With r²SCAN with HSE06 band edges, we obtain for a substitutional Ta impurity at the In site in Al3 As4 In1 in P-43m (an ordered alloy) a zero-phonon transition energy for electron capture by the q = +1 defect of 1.16 eV, a reorganisation energy λ for electron capture by a centre of charge +1 of 0.12 eV and an emission FWHM at 300 K for electron capture in charge state +1 of 0.18 eV.